Computed values

Task: estimate the r2SCAN result for the point defect Li$_\text{i}$ in zinc-blende silicon carbide.
Answer: Bader charge of the Li atom in charge state +1 0.81 e